Simulation summary

At the r²SCAN level, a neutral Hf-site vacancy (5-fold site) in Hf4CN2 (No. 139) (35-atom cell) shows an avg. 1NN radial relaxation around the defect (+ outward, − inward) of 0.122 angstrom and a maximum host-atom displacement of 0.135 angstrom.

In the lab, ZnS (phase not stated) shows an ionisation energy of 7.5 eV. At the LDA level, 6H-ZnS(10-10) (7.8 Å film) shows a valence band maximum below the vacuum level of 5.11 eV.

At the PBE+D3 level, bct Sn (No. 139) (remark: doubtful: the k-mesh, or the interpolation on it, may be too coarse) shows a density of states within about 0.4 eV of the Fermi energy of 0.654 states/eV per atom.

According to GGA-PBE, TaAl(10-10) (No. 166) (5.1 Å film) has a surface energy of 1.82 J/m².